## 4H-silicon carbide, C vacancy paired with vanadium at the Si position, on the hexagonal site of C and the quasi-cubic site of Si, net spin 0 μB at charge -1 and 1 μB at charge -2, in a metastable form at charge -1
r²SCAN + one-dimensional multiphonon theory with HSE06 coupling results
remark: may be a broken-symmetry spin state; from an extrapolated curve; other routes probably dominate; such values missed their lab check badly, and real capture can be far faster
hole capture cross section by direct multiphonon emission at room temperature for the defect in charge state -2: 7.8e-24 cm²

## GaN (gallium nitride), vacancy–P complex (V(N)–P(N)), net spin 0 μB at charge +3 and 1 μB at charge +2
HSE06 + one-dimensional multiphonon theory results
remark: one charge is never the lowest (negative U); the repulsion is overstated; such values missed their lab check badly, and real capture can be far faster
hole capture cross section by direct multiphonon emission at room temperature for the defect in charge state +2: 3.9e-20 cm²
hole capture cross section by direct multiphonon emission at 150 K for the defect in charge state +2: 1.4e-21 cm²
hole capture cross section by direct multiphonon emission at 450 K for the defect in charge state +2: 1.7e-19 cm²
nonradiative hole capture coefficient at room temperature, direct multiphonon emission, for a centre initially in charge state +2: 3.9e-13 cm³/s
activation energy of the hole capture cross section near 300 K for charge state +2: 0.10 eV